DFT results

At the PBEsol+DMFT level, Mo$_{5}$Mn$_{4}$Ti (space group P4/mmm) (remark: doubtful: the result may owe much to the strain of another method's geometry) shows a largest local d moment surviving at long times in the paramagnet of 1.447 μ_B, a largest instantaneous d-shell magnetic moment of 2.385 μ_B and a quasiparticle mass renormalization of 2.324.
At the PBEsol+DMFT level, LaFe4Al8 (space group I4/mmm) (at 5 GPa) shows a largest local d moment surviving at long times in the paramagnet of 1.075 μ_B, a largest instantaneous d-shell magnetic moment of 1.965 μ_B and a quasiparticle mass renormalization of 2.720.